First-principles data

r2SCAN predicts that Cu2IrO4 [Fd-3m] has an E_f of -0.5 eV per atom.
r2SCAN predicts that MoRuAu2O6 [Pc] has a calculated density of 8.86 g/cm³, an E_hull (compound itself excluded from the hull) of 109 meV atom⁻¹ and an E_coh of 4.68 eV per atom.